| crystal | system | functional | remark | isotropic ¹⁰⁷Ag hyperfine coupling a [MHz] | axial ¹⁰⁷Ag hyperfine coupling b (A∥ = a + 2b) [MHz] |
|---|---|---|---|---|---|
| wurtzite ZnO | Ag_Zn–N_O center, charge 0, spin 1, about C1 symmetry, nucleus: Ag with 1 N at 2.02 Å and 3 O at 2.15 to 2.25 Å, part of the defect, 2.02 Å from the atom with the most spin | r2SCAN on HSE06 geometries | transition-metal guests' couplings missed their lab check; the ground state is unsure; rough, as it's sensitive to the k-mesh; the orbital term is left out, and may be large | 0.64 | -16.6 |
| diamond cubic Si | Ag_Si–H_i center, charge 0, spin 1, about C3v symmetry, nucleus: Ag with 1 H at 1.96 Å and 3 Si at 2.43 to 2.44 Å, part of the defect, 2.43 Å from the atom with the most spin | PBEsol on HSE06 geometries | transition-metal guests' couplings missed their lab check; not fully relaxed; the orbital term is left out, and may be large | 10.1 | 8.29 |